Simulation summary

1. (2×1)-reconstructed Si(100) with each dimer atom capped by a single H compared with amorphous SiO2 bearing 4.1 OH/nm², initial uptake of tricarbonyl(trimethylenemethane)ruthenium after the inhibitor trimethoxy(propyl)silane (100 Pa; a full layer wherever it stays), precursor pressure of 10 Pa: transition-state theory on optB88-vdW//r2SCAN+rVV10 (no better than guessing on published processes) (remark: r2SCAN+rVV10 missed its lab check on sticking probabilities; first steps on ideal surfaces, not a film's selectivity; one patch of a glass that a learned potential made; the reference surface relaxed to a lower form; the slab has a lower form; this approach missed its lab check on selectivity; uptake on H-terminated Si is rough) common logarithm of the H-terminated Si to SiO2 uptake-rate ratio at T = 150 °C -11.8, common logarithm of the H-terminated Si to SiO2 uptake-rate ratio at T = 250 °C 2.2, common logarithm of the H-terminated Si to SiO2 uptake-rate ratio at T = 350 °C 1.9